Simulation summary

| compound | space group | system | method | remark | result | observed |
|---|---|---|---|---|---|---|
| SrCuGe | I41md | - | PBEsol | - | lowest ω_opt(Γ) (< 0 if imaginary) 88.21 cm-1 | - |
| FePTe | P21/c | - | B1WC | - | computed direct band gap 1.932 eV | - |
| ScGe2 | Cmcm | +2% biaxial strain in the (001) plane, other dimensions held | HSE12s | without LO-TO splitting | ω_max(Γ) 265 cm-1 | - |
| HfSe | P63/mmc | - | OFR2 | - | direction-averaged ω_p 3.555 eV; in-plane Drude plasma frequency 3.501 eV; intraband plasma frequency ω_p (E ∥ c) 3.660 eV; bulk resistivity × MFP, directional mean 24.59 10⁻¹⁶ Ω m²; (ρλ)_ab 23.58 10⁻¹⁶ Ω m²; ρλ along the c-axis 26.91 10⁻¹⁶ Ω m² | - |
| RbScTe2 | P63/mmc | - | HSE06 | - | computed direct band gap 2.321 eV | - |
| Zn5Au | P-62m | -0.5% biaxial strain in the (0001) plane | MACE-MPA-0 (machine-learned potential) | - | E(ε) − E(0) 0.163 meV atom⁻¹; avg. in-plane stress (+ = tension) -0.349 GPa | - |
| ZnHg2MgTe3S | Cm | - | PET-OMat-S (machine-learned potential) | - | formation enthalpy -0.44 eV per atom | - |
| InAgGeSe4 | I-4 | - | HSE06 | - | computed band gap 1.88 eV | InAgGeSe4 (tetragonal): band gap 1.58 eV |